r2SCAN+U run on orthorhombic Ba4CoNbO8 in #65 finished: crystallographic density Dx = 6.21 g/cm³, energy relative to competing phases = -23 meV per atom
r2SCAN run on tetragonal Zr2FeH2 in #139 finished: crystallographic density Dx = 6.50 g/cm³, energy relative to competing phases = 76 meV per atom, cohesive energy = 4.51 eV/atom, DOS at the Fermi level = 0.41 per eV per atom
r2SCAN run on cubic Sc3Ni20B6 in #225 finished: crystallographic density Dx = 7.79 g/cm³, energy relative to competing phases = -25 meV per atom, cohesive energy = 5.34 eV/atom, DOS at the Fermi level = 0.56 per eV per atom
r2SCAN+rVV10 run on KCa(OH)3 in R3c finished: crystallographic density Dx = 2.22 g/cm³, energy relative to competing phases = 46 meV per atom, cohesive energy = 4.13 eV/atom
r2SCAN run on tetragonal TiCoBe3 in #123 finished: crystallographic density Dx = 4.40 g/cm³, energy relative to competing phases = 143 meV per atom, cohesive energy = 4.29 eV/atom, DOS at the Fermi level = 0.36 per eV per atom
r2SCAN run on Li4TiS4 in I-42m finished: crystallographic density Dx = 1.83 g/cm³, energy relative to competing phases = 35 meV per atom, cohesive energy = 4.04 eV/atom
r2SCAN+U run on tetragonal double perovskite Sr2NiOsO6 finished: crystallographic density Dx = 7.11 g/cm³, DOS at the Fermi level = 0.44 per eV per atom
r2SCAN+U run on orthorhombic K2VBr4 in #65 finished: crystallographic density Dx = 2.89 g/cm³, energy relative to competing phases = 34 meV per atom